DFT (r2SCAN) gives MgB2O4 in C2/c a constant-volume specific heat (Cv, 298 K) of 0.837 J/(g K).